First-principles data

At the r2SCAN on a learned potential's paths level, B diffusion via vacancies in AlB2-type VB2 (P6/mmm, hexagonal) (path: the easiest) shows a migration barrier of 1.09 eV.
According to r2SCAN, migration of the Ni interstitial in MgO (magnesium oxide) (charge state +2, unpaired electrons: 2) (remark: this method missed its lab check) has a migration barrier (in all three dimensions) of 0.32 eV.
According to r2SCAN on a learned potential's paths, migration of the O interstitial in anti-CdI2-type Ti2O (path: the easiest) has a migration barrier of 1.76 eV.
According to RPA+ on HSE06's orbitals, Al-vacancy-assisted migration of Al-site In in AlN (aluminum nitride) (charge state -3) (remark: this method missed its lab check) has a migration barrier (within the (0 0 1) plane) of 2.36 eV.
At the HSE06 level, N migration by the vacancy mechanism in SiC (F-43m) (3C, on C's site, paired with a vacancy of C, charge +1) shows a migration barrier (in all three dimensions) of 4.04 eV and a top of the highest hop in which the guest moves of 3.66 eV.
At the HSE06 level, Cl migration by the vacancy mechanism in ZnTe (F-43m) (zinc-blende, on Te's site, paired with a vacancy of Te, charge +3) (remark: The guest and the vacancy have formal charges of one sign, so they may repel, and be kept together only by the definition; The lowest form's or the saddle's largest moves, in the smaller cell and then in HSE06, add up to over 0.8 Å, so HSE06's value is less sure) shows a migration barrier (in all three dimensions) of 1.36 eV and a top of the highest hop in which the guest moves of 0.44 eV.
At the HSE06 level, Ru migration by the interstitial mechanism in ZrO2 (P21/c) (monoclinic, charge +1, unpaired electrons: 1) shows a migration barrier (within the (1 0 0) plane) of 3.02 eV.
According to r2SCAN, Ti-vacancy-assisted migration of Ti-site Sn in TiN (titanium nitride) has a migration barrier (in all three dimensions) of 3.81 eV and a top of the highest hop in which the guest moves of 2.48 eV.
At the HSE06 level, Al-vacancy-assisted migration of Al-site Ge in corundum Al2O3 (charge state -2) (remark: this method missed its lab check) shows a migration barrier (within the (0 0 1) plane) of 2.35 eV.
At the RPA+ on HSE06's orbitals level, migration of the Ge interstitial in Si (charge state +2) (remark: In r2SCAN, at the highest saddle, a mostly empty level lies below the host's valence edge, so the defect may not quite hold this charge there; In earlier runs, with structures that HSE06 relaxed itself, its barrier was 1.39 eV, so r2SCAN's may not suit this or the later methods; The program warned of gap_may_close) shows a migration barrier (in all three dimensions) of 1.41 eV.
At the HSE06 on a learned potential's paths level, Li diffusion via vacancies in Li4TaNb3O12 (lithium tantalum niobium oxide) (R3, rhombohedral) (ion charge: 1, path: the easiest) shows a migration barrier of 1.19 eV.
At the r2SCAN level, migration of the Ga interstitial in ZnSe (zinc selenide) (charge state +1) shows a migration barrier (in all three dimensions) of 0.77 eV.